Computed values

crystal  case  method  remark  decimal log of the ratio of uptake rates on W2N(001) and on HfO2 at 150 °C  decimal log of the ratio of uptake rates on W2N(001) and on HfO2 at 250 °C  decimal log of the ratio of uptake rates on W2N(001) and on HfO2 at 350 °C
bare tetragonal W2N(001), of the β-Mo2N type versus amorphous HfO2 with 6.7 OH per nm²  initial uptake of tetrakis(dimethylamido)hafnium with no inhibitor, precursor at 10 Pa  transition-state theory on r2SCAN+rVV10 (no better than guessing on published processes)  this method missed its lab check on sticking probabilities; first steps on ideal surfaces, not a film's selectivity; one patch of a glass that a learned potential made; the slab has a lower form; this approach missed its lab check on selectivity; uptake on W2N(001) may be too high  0.0  0.0  0.0